HSE06 hybrid DFT gives Bi_Si in quartz (O2Si) in P3221, No. 154 (charge 0, spin 1/2, about C1 symmetry, nucleus: O with 2 Si at 1.59 to 1.60 Å, 2.54 Å from the atom with the most spin) a smallest-magnitude principal value of the ¹⁷O hyperfine tensor of -6.43 MHz, an oxygen-17 hyperfine interaction tensor eigenvalue with the middle absolute value of -6.56 MHz, a principal component of A(¹⁷O) with the largest absolute value of -13.6 MHz and an A_iso^core(¹⁷O) of 1.69 MHz. HSE06 hybrid DFT predicts that Co_Hf in hafnon (HfO4Si) (charge -2, spin 3/2, about Cs symmetry, nucleus: O with 1 Si at 1.60 Å, 1 Co at 2.05 Å and 1 Hf at 2.16 Å, 2.05 Å from the atom with the most spin) has a smallest-magnitude principal value of the ¹⁷O hyperfine tensor of -14.0 MHz, an oxygen-17 hyperfine interaction tensor eigenvalue with the middle absolute value of -14.4 MHz, a principal component of A(¹⁷O) with the largest absolute value of -20.8 MHz and an A_iso^core(¹⁷O) of 0.95 MHz. HSE06 hybrid DFT gives W_In-Zn_Ga in GaInO4Zn in P2/m, No. 10 (Ga and Zn ordered in rows, charge 0, spin 1, on the In site with 6 O at a mean 2.19 Å, about Cs symmetry, nucleus: O with 1 Zn at 2.02 Å, 1 W at 2.03 Å and 2 In at 2.21 to 2.23 Å, 2.03 Å from the atom with the most spin, mean of 2 alike) (remark: sensitive to the k-mesh) a smallest-magnitude principal value of the ¹⁷O hyperfine tensor of 0.04 MHz, an oxygen-17 hyperfine interaction tensor eigenvalue with the middle absolute value of 1.00 MHz, a principal component of A(¹⁷O) with the largest absolute value of -6.80 MHz and an A_iso^core(¹⁷O) of 0.15 MHz. HSE06 hybrid DFT predicts that Zn_La in A-type La2O3 (charge +1, spin 1, about Cs symmetry, nucleus: O with 1 Zn at 2.00 Å and 3 La at 2.45 to 2.63 Å, 3.1 Å from the atom with the most spin) (remark: a lower, rearranged state exists) has a smallest-magnitude principal value of the ¹⁷O hyperfine tensor of 1.78 MHz, an oxygen-17 hyperfine interaction tensor eigenvalue with the middle absolute value of -3.25 MHz, a principal component of A(¹⁷O) with the largest absolute value of -11.6 MHz and an A_iso^core(¹⁷O) of 5.16 MHz. HSE06 hybrid DFT predicts that Fe_Ga-Zn_Ga in β-Ga2O3 in C2/m, No. 12 (charge +2, spin 3, on the Ga site with 4 O at a mean 1.84 Å and the Ga site with 6 O at a mean 2.00 Å, about C1 symmetry, nucleus: O with 3 Ga at 1.86 to 2.02 Å, 6.53 Å from the atom with the most spin) (remark: the ground state is unsure) has a smallest-magnitude principal value of the ¹⁷O hyperfine tensor of -2.15 MHz, an oxygen-17 hyperfine interaction tensor eigenvalue with the middle absolute value of -2.21 MHz, a principal component of A(¹⁷O) with the largest absolute value of -21.1 MHz and an A_iso^core(¹⁷O) of 5.36 MHz. HSE06 hybrid DFT predicts that Cr_Sn in rutile O2Sn (charge 0, spin 1, about D2h symmetry, nucleus: O with 1 Cr at 1.96 Å and 2 Sn at 2.08 Å, 1.96 Å from the atom with the most spin, mean of 4 alike) has a smallest-magnitude principal value of the ¹⁷O hyperfine tensor of 0.38 MHz, an oxygen-17 hyperfine interaction tensor eigenvalue with the middle absolute value of 1.01 MHz, a principal component of A(¹⁷O) with the largest absolute value of 6.19 MHz and an A_iso^core(¹⁷O) of -0.91 MHz. HSE06 hybrid DFT predicts that In_Hf-N_O in monoclinic HfO2 (charge -1, spin 1/2, on the O site with 3 Hf at a mean 2.08 Å, about C1 symmetry, nucleus: O with 3 Hf at 2.04 to 2.14 Å, 2.81 Å from the atom with the most spin) (remark: this charge is never the stable one) has a smallest-magnitude principal value of the ¹⁷O hyperfine tensor of -3.46 MHz, an oxygen-17 hyperfine interaction tensor eigenvalue with the middle absolute value of -3.72 MHz, a principal component of A(¹⁷O) with the largest absolute value of -18.8 MHz and an A_iso^core(¹⁷O) of 4.05 MHz. HSE06 hybrid DFT gives Ru_Zr in monoclinic O2Zr in P21/c, No. 14 (charge 0, spin 1, about C1 symmetry, nucleus: O with 1 Ru at 2.06 Å and 3 Zr at 2.18 to 2.31 Å, 2.06 Å from the atom with the most spin) a smallest-magnitude principal value of the ¹⁷O hyperfine tensor of 1.41 MHz, an oxygen-17 hyperfine interaction tensor eigenvalue with the middle absolute value of -8.22 MHz, a principal component of A(¹⁷O) with the largest absolute value of -10.1 MHz and an A_iso^core(¹⁷O) of 4.02 MHz.